DFT results

CrSbSe (P2_13, #198), Sb_Se⁰ defect, 24-atom cell / TASK / net spin moment of the cell 25 μB / largest spin moment on one atom 3.590 μB
AlCu2Pt (C2/m, #12), (010) surface plane, 8.3 Å film / DFT (LDA) / work function 4.39 eV
B4CoFe7 (Amm2, #38), Co_Fe⁰ defect (site 5 of 5), 36-atom cell / DFT-PBEsol / density of states within about 0.4 eV of the Fermi level 0.871 states/eV per atom / spin polarisation near the Fermi level -10.92 % / net spin moment of the cell 36.28 μB / largest spin moment on one atom 1.855 μB
AgBi2IrO8 (P2/m, #10), Te_Bi defect, 1 in 4 / DFT-HSE06 (remark: doubtful: it includes the strain energy of another functional's geometry) / substitution energy -0.96 eV
Co6FePd (P3m1, #156), (11-20) surface plane, 3.8 Å film / DFT-HSE06 (remark: doubtful: the run may have ended in a false, metastable or unconverged electronic or spin state) / net magnetic moment 1.94 μB/atom
Al6Ni (R-3, #148) / DFT (LDA) / density of states within about 0.2 eV of the Fermi level 0.375 states/eV per atom
Zn3In2Se6 (P3m1), neutral Cu interstitial, 33-atom cell / r2SCAN+D3(BJ) (remark: doubtful: the moment doesn't fit the electron count, so bands are partly filled on this k-mesh) / net spin moment of the cell 0.777 μB / largest spin moment on one atom 0.045 μB
Co3Ni (Pmmn, #59), (100) surface plane, 11.9 Å film / DFT-HSE06 (remark: doubtful: the run may have ended in a false, metastable or unconverged electronic or spin state) / work function 4.43 eV